Calculated properties

crystal & space group & functional & imaginary part of the dielectric constant due to interband transitions at 0.5 eV & imaginary part of the dielectric constant due to interband transitions at 0.75 eV & imaginary part of the dielectric constant due to interband transitions at 1 eV & imaginary part of the dielectric constant due to interband transitions at 1.25 eV & imaginary part of the dielectric constant due to interband transitions at 1.5 eV & imaginary part of the dielectric constant due to interband transitions at 2 eV \\
\hline
BaMg4Si2 & Cmmm & r²SCAN & 15 & 21 & 17 & 17 & 21 & 29 \\
Ge3 Rh1 Sr3 & Cmcm & r²SCAN & 14 & 16 & 17 & 19 & 18 & 16 \\